Ag1 As1 O4 Zn1 [I-4, No. 82]; DFT (PBEsol); isotropic shear modulus μ (Hill approximation): 15.66 GPa; Young's modulus E in the Hill approximation: 42.23 GPa; C11: 79.40 GPa; C12: 60.49 GPa; C13: 38.82 GPa
Al3 Rh1 Ti1 W1 [Amm2, No. 38]; SevenNet-0 (machine-learned potential); isotropic shear modulus μ (Hill approximation): 29.11 GPa; Young's modulus E in the Hill approximation: 82.48 GPa; Hill-averaged Poisson ratio: 0.417; vL (polycrystal): 5.191 km/s; polycrystalline shear wave velocity: 1.963 km/s; elastic-constant Debye temperature TD: 267.5 K
Au4 Hg2 La5 Y1 [I4mm, No. 107]; PET-OMat-S (machine-learned potential); isotropic shear modulus μ (Hill approximation): 18.78 GPa; Young's modulus E in the Hill approximation: 51.07 GPa; C11: 88.54 GPa; C12: 50.65 GPa; C13: 45.40 GPa; C33: 87.44 GPa
O8 Sn1 Ti3 [C222, No. 21]; DFT (PBEsol); isotropic shear modulus μ (Hill approximation): 49.29 GPa; Young's modulus E in the Hill approximation: 135.7 GPa; largest normal-mode wavenumber at the simulation cell's Brillouin-zone center: 795.8 cm⁻¹; energy relative to the composition-weighted average of TiO2 and SnO2 in their I41/amd forms: 21.82 meV/atom; Hill-averaged Poisson ratio: 0.376; vL (polycrystal): 7.448 km/s
Fe1 Hf5 S6 [P-31m, No. 162]; PET-OMat-S (machine-learned potential) (remark: not the ground state); isotropic shear modulus μ (Hill approximation): 85.84 GPa; Young's modulus E in the Hill approximation: 212.1 GPa; largest normal-mode wavenumber at the simulation cell's Brillouin-zone center: 357.2 cm⁻¹; Hill-averaged Poisson ratio: 0.235; vL (polycrystal): 5.113 km/s; polycrystalline shear wave velocity: 3.008 km/s
As7 B4 Ga3 [R3m, No. 160]; DFT (PBEsol); isotropic shear modulus μ (Hill approximation): 66.71 GPa; Young's modulus E in the Hill approximation: 162.7 GPa; C11: 183.2 GPa; C12: 46.65 GPa; C13: 43.51 GPa
Al2 H2 S1 Se1 [P1, No. 1]; rVV10; isotropic shear modulus μ (Hill approximation): 12.27 GPa; Young's modulus E in the Hill approximation: 30.09 GPa; Hill-averaged Poisson ratio: 0.226
Pb5 Se4 Te1 [I4/mmm, No. 139]; DFT (PBEsol); isotropic shear modulus μ (Hill approximation): 29.05 GPa; Young's modulus E in the Hill approximation: 73.27 GPa; C11: 88.81 GPa; C12: 54.99 GPa; C13: 9.62 GPa; C33: 133.9 GPa